DFT (r2SCAN) run on V₃GaC₂ (P6₃/mmc) finished: formation enthalpy = -0.60 eV atom⁻¹
DFT (r2SCAN) run on PrPd₂As₂ (I4/mmm) finished: formation enthalpy = -0.94 eV atom⁻¹